Simulation summary

| compound | symmetry | method | remark | lattice thermal conductivity anisotropy κ_max/κ_min at 300 K (HSE06) | phonon thermal conductivity κph at 300 K in the direction of poorest heat conduction, calculated with HSE06 [W/mK] | average lattice thermal conductivity at 300 K from the Boltzmann transport equation (HSE06) [W/mK] |
|---|---|---|---|---|---|---|
| monoclinic Ca2LaRuO6 | Pc, monoclinic | Boltzmann equation in the hybrid HSE06 | without scattering by spins | 1.05 | 1.95 | 1.99 |